Simulation summary

V_O near the a-La2O3/a-HfO2 interface, 1.3 Å from interface 1 in a-HfO2, coordinated by 3 Hf and 1 La, EF at the a-La2O3 VBM, chemical potential referenced to O2 molecules by HSE (remark: one site in one model; a nearby site is lower; a lower state of another sort isn't counted; includes a wider rearrangement of the stack; not checked against measurements) => formation energy (charge +1) 3.01 eV
ordered In0.5Al0.5P (P-4m2, No. 115), sodium dopant on an aluminum site by DD-RSH-CAM (remark: a charge may not be stable; a further charge may be stable) => highest stable charge 4 e